- amorphous InGaZnO4 (cooled at 270 K/ps), O atom (bonded to 3 In; 3.15 Å from the defect) at an O vacancy (charge 0; the missing O was bonded to 2 In and 1 Ga; nearest metals Ga at 1.1 Å, In at 2.0 Å, In at 3.0 Å, Zn at 3.2 Å and In at 3.6 Å): LAK on r2SCAN geometries (remark: such values missed their lab check; a learned potential made the glass; includes a lasting rearrangement of the glass) electric quadrupole coupling constant C_Q of the O-17 nucleus 5.41 MHz